Calculated properties

With PBEsol, we obtain for V4IrNi3 (R-3m) (at 1.5 GPa) a calculated E_gap of 0.00 eV.